Crystal & Case & Theory & Remark & XPS chemical shift of Al 2p3/2 from the substrate component [eV] \\
\hline
bare α-Al2O3(0001) & surface Al atom (bonded to 3 O, and to C of the adsorbate; 0.5 Å above the adsorbate-free surface's top heavy atom) beside reacted ZnEt2 (split into C2H5Zn (on O) and C2H5 (on Al)), coverage 0.73 per nm² & HSE06 ΔSCF on r2SCAN+rVV10 geometries & its lab check passed, but had no case like this; other products may be lower & -1.38 \\